DFT results

Na2TiTeO6 [R-3] by r²SCANh → calculated E_g 3.49 eV
Rb3MoBr6 [R-3c] by HSE06 → calculated E_g 3.68 eV
CsNaPtAs2 [Cmcm] by HSE06 → calculated E_g 0.95 eV
EuCsGeS4 [P21] by r²SCAN+rVV10 → calculated E_g 0.00 eV